Simulation summary

RPBE//r2SCAN+rVV10 run on α-cristobalite SiO2(101) surface with 4.9 single silanol groups/nm², reaction O-Zr(MeCp)2(OMe)* + NH3 → O-Zr(MeCp)2(NH2)* + MeOH (co-reactant's ligand exchange; following O-H* + Zr(MeCp)2Me(OMe) → O-Zr(MeCp)2(OMe)* + CH4; the grafted Zr is bonded to one O of the surface), cell area 1.63 nm² (remark: not checked against measurements) finished: energy of adsorption of the unreacted species (exothermic taken as negative) = -0.19 eV, reaction energy after byproduct desorption, relative to the separated reactants = 0.53 eV, reaction energy from isolated reactants to adsorbed products (before desorption) = 0.19 eV, volatile by-product desorption energy = 0.34 eV
ωB97M-V//r2SCAN+rVV10 run on otherwise H-terminated InN(0001), reaction H2O(g) + Cl* → OH* + HCl(g) (exchange with a surface group; the molecule's H atom bonds to the surface group's Cl atom, and the rest of the molecule stays on the surface) at a surface In atom, 75% H coverage of the top-layer atoms, H bonded to a neighbouring In, lateral cell area 1.30 nm² (remark: not checked against measurements) finished: precursor-state adsorption energy before reaction (negative = bound) = -1.42 eV, net reaction energy including product desorption, from separated reactants to separated products = 0.68 eV
HSE06-D3(BJ)//r2SCAN+rVV10 with a ωB97M-V cluster correction run on Ge(111) with a monolayer of Br (one on each outermost Ge atom), etch step Br2(g) → Br (on a further Br) + Br (on the site's neighbour Br and a further Br), with none of the surface's bonds parted (the first reaction of Br2 near the Ge-Ge back bond of (*Ge)3GeBr), cell area 1.25 nm² (remark: not checked against measurements) finished: adsorption energy of the pre-reaction complex (negative if exothermic) = -0.20 eV, ΔE (separated reactants → product) = 2.49 eV
rev-vdW-DF2//r2SCAN+rVV10 run on α-AlF3(01-12), six-coordinated site, ligand transfer F* + NbCl5 → Cl* + NbFCl4, which hands Cl to a top Al atom (originally bonded to 6 F), 1.92 nm² supercell (remark: not checked against measurements) finished: adsorption energy of the unreacted molecule (negative = exothermic) = -1.46 eV, reaction energy ΔE = E(separated products) − E(separated reactants) = 0.13 eV, reaction energy from the separated reactants to the adsorbed products, before desorption = -1.23 eV, ΔE_des of the gaseous product = 1.36 eV
ωB97M-V//r2SCAN+rVV10 run on hydroxylated β-Ga2O3(010) with a terminal-OH coverage of 5.8 per nm² and a bridging-OH coverage of 5.8 per nm², reaction O-H* + Sn(iPr)(NMe2)3 → O-Sn(iPr)(NMe2)2* + HNMe2 (first ligand exchange), 1.37 nm² supercell (remark: not checked against measurements) finished: precursor-state adsorption energy before reaction (negative = bound) = -1.38 eV, net reaction energy including product desorption, from separated reactants to separated products = -1.30 eV, E_rxn at the most stable site found (separated products vs. separated reactants) = -1.55 eV, reaction energy from separated reactants to adsorbed products, before desorption = -1.68 eV, energy of desorption of the gaseous product = 0.38 eV
HSE06-D3(BJ)//r2SCAN+rVV10 run on H-terminated Si(110) except at the reaction site, reaction C2H4(g) → C2H4* (addition to dangling bonds; one C atom bonds to each site) at two top atoms that face each other across a trough (bare Ge and bare Ge), 1.25 nm² supercell (remark: not checked against measurements) finished: precursor-state adsorption energy before reaction (negative = bound) = -0.51 eV, reaction energy ΔE, separated reactants → product = -2.38 eV
HSE06-D3(BJ)//r2SCAN+rVV10 run on H:Si(100)-2×1 with both atoms of every dimer singly terminated, reaction Si-H* + Si(OEt)4 → Si-OEt* + SiH(OEt)3 (ligand's swap with surface hydrogen), cell area 1.18 nm² (remark: not checked against measurements) finished: energy of adsorption of the unreacted species (exothermic taken as negative) = -0.71 eV, reaction energy after byproduct desorption, relative to the separated reactants = 0.36 eV, ΔE from infinitely separated reactants to infinitely separated products for the best of the sites tested = 0.29 eV, reaction energy from isolated reactants to adsorbed products (before desorption) = -0.20 eV, volatile by-product desorption energy = 0.56 eV
ωB97M-V//r2SCAN+rVV10 run on otherwise hydrogen-covered 4H-SiC(0001), reaction H(g) + Cl* → HCl(g) (abstraction by a radical) at a surface Si atom, co-adsorbed H on an adjacent Si, slab supercell with 0.98 nm² surface area per side (remark: not checked against measurements) finished: precursor-state adsorption energy before reaction (negative = bound) = 0.03 eV, net reaction energy including product desorption, from separated reactants to separated products = 0.48 eV, reaction energy from separated reactants to adsorbed products, before desorption = 0.34 eV, energy of desorption of the gaseous product = 0.14 eV
r2SCAN+rVV10 run on fluorinated monoclinic ZrO2(-111), with 18.0 F per nm², ligand transfer F* + AlCl(CH3)2 → Cl* + AlF(CH3)2, which hands Cl to a top Zr atom (originally bonded to 5 F and 3 O; already with 1 Cl in place of as many F), 1.33 nm² cell (remark: not checked against measurements; the starting surface has a lower form; the surface is metastable, as it has a lower form) finished: adsorption energy of the unreacted molecule (negative = exothermic) = -1.44 eV, reaction energy from the separated reactants to the adsorbed products, before desorption = -0.95 eV
ωB97M-V//r2SCAN+rVV10 with a CCSD(T) cluster correction run on H-covered Ge(001)-2×1, reaction BH3(g) + H* → BH2* + H2(g) (exchange with a surface group; the two bonds swap partners) at a surface Sn atom next to Ge, 2.56 nm² cell (remark: not checked against measurements) finished: precursor-state adsorption energy before reaction (negative = bound) = -0.71 eV, net reaction energy including product desorption, from separated reactants to separated products = 0.06 eV, reaction energy from separated reactants to adsorbed products, before desorption = 0.05 eV, energy of desorption of the gaseous product = 0.01 eV
HSE06-D3(BJ)//r2SCAN+rVV10 run on clean InSb(110), reaction Zn(C2H5)2(g) → ZnC2H5* + C2H5* (dissociative adsorption; ZnC2H5 goes to the Sb atom and C2H5 to the In atom) at two bonded surface atoms (bare In and bare Sb), 1.80 nm² cell (remark: not checked against measurements) finished: precursor-state adsorption energy before reaction (negative = bound) = -1.08 eV, reaction energy ΔE, separated reactants → product = -1.29 eV
RPBE//r2SCAN+rVV10 run on clean mixed-dimer 2×4 reconstruction of GaP(001), reaction H2O(g) → OH* + H* (dissociative adsorption; OH goes to the Ga atom and H to the P atom) at the two atoms of one dimer (bare Ga and bare P), cell area 2.36 nm² (remark: not checked against measurements) finished: energy of adsorption of the unreacted species (exothermic taken as negative) = -0.20 eV, product energy relative to the isolated reactants = -0.40 eV
HSE06-D3(BJ)//r2SCAN+rVV10 run on hydroxylated α-Al2O3(0001), with 5.1 terminal OH and 5.1 bridging OH per nm², reaction O-H* + ZnEt2 → O-ZnEt* + C2H6 (first ligand exchange), 1.37 nm² cell (remark: not checked against measurements) finished: energy of adsorption of the unreacted species (exothermic taken as negative) = -0.75 eV, reaction energy after byproduct desorption, relative to the separated reactants = -1.86 eV, ΔE from infinitely separated reactants to infinitely separated products for the best of the sites tested = -2.04 eV, reaction energy from isolated reactants to adsorbed products (before desorption) = -2.20 eV, volatile by-product desorption energy = 0.34 eV
rev-vdW-DF2//r2SCAN+rVV10 run on bare InAs(110), reaction In(CH3)3(g) → In(CH3)2* + CH3* (dissociative adsorption; In(CH3)2 goes to the As atom and CH3 to the In atom) at two bonded surface atoms (bare In and bare As), 1.57 nm² supercell (remark: not checked against measurements) finished: precursor-state adsorption energy before reaction (negative = bound) = -0.96 eV, reaction energy ΔE, separated reactants → product = -1.21 eV
r2SCAN+rVV10 run on clean anatase TiO2 (001) slab, etch step *TiF3 + HF(g) → *TiF3-F + H (on 1 OH) (HF splitting its H-F bond; once the site has reacted with 3 HF), 1.28 nm² supercell (remark: not checked against measurements; the surface is metastable, as it has a lower form) finished: adsorption energy of the unreacted molecule (negative = exothermic) = -0.73 eV, ΔE_rxn (separated reactants → product) = -0.83 eV
HSE06-D3(BJ)//r2SCAN+rVV10 run on bare GaN(10-10), reaction NH2N(CH3)2(g) → NH2* + N(CH3)2* (dissociative adsorption; NH2 goes to the N atom and N(CH3)2 to the Ga atom) at two top atoms that face each other across a trough (bare Ga and bare N), 1.32 nm² supercell (remark: not checked against measurements) finished: precursor-state adsorption energy before reaction (negative = bound) = -2.29 eV, reaction energy ΔE, separated reactants → product = -1.61 eV